Simulation summary

| Compound | System | Theory | Remark | Result |
|---|---|---|---|---|
| hydroxylated (-111) surface of monoclinic ZrO2 with 4.5 bridging OH groups per nm² | C atom (in C5HF6O2; bonded to 3 F and C; one of 2 alike) of reacted hexafluoroacetylacetone (enol) (split into C5HF6O2 (on Zr) and H (on O)), adsorbed at an areal density of 0.75/nm² | HSE06 ΔSCF on r²SCAN+rVV10 geometries | not checked against measurements; other products may be lower | core-level C 1s binding-energy shift (relative to C bonded to 3 F and C in gaseous Hhfac, a mean over 2 such atoms) -1.45 eV |
| corundum (alumina) | Hg at the Al position, charge +2, spin 1/2, about C1 symmetry, nucleus: O with 3 Al at 1.87 to 2.04 Å and 1 Hg at 2.18 Å, with the most spin | hybrid DFT (HSE06) | - | isotropic ¹⁷O hyperfine coupling a -41.4 MHz; axial ¹⁷O hyperfine coupling b (A∥ = a + 2b) -55.5 MHz; quadrupole coupling eQVzz/h of ¹⁷O -5.40 MHz; field-gradient asymmetry η 0.55; net spin on the atom (in its Voronoi cell) 0.321 electrons; net s spin on the atom (in its PAW sphere) 0.007 electrons |